- monoclinic Br5CdMnRb (C2/c, No. 15): r²SCAN+U+rVV10 effective mass mn* for electrons 15° away from the c axis 0.41 mₑ, electron effective mass along [010] 0.57 mₑ, electron eff. mass (15° off the (100) normal) 0.60 mₑ
- monoclinic AsFeP (P21/c, No. 14): r²SCAN computed smallest valence-to-conduction band separation at the same k-point 0.77 eV
- orthorhombic GeNd4O8 (Pnma, No. 62): r²SCAN splitting of the top two valence bands 0.00 eV
- triclinic Ca5Cu2O12Rh2 (P1, No. 1): r²SCAN modulus of hydrostatic compression 96.1 GPa